Computed values

crystal  symmetry  system  theory  defect formation enthalpy ΔH$_f$ [eV]
double perovskite WMgSr$_2$O$_6$  #87  neutral Mg monovacancy, 40-atom cell, chemical potentials of the pure elements  r2SCAN  10.05